Simulation summary

We ran r2SCAN on Sn at the Σ7 (321)[-111] symmetric tilt grain boundary in bcc Mo (substituting on the most open Mo site, one solute atom per 0.93 nm²) (remark: this method missed its lab check) and found that its segregation energy relative to a substitutional site in bulk Mo (negative = favorable segregation) is -0.88 eV.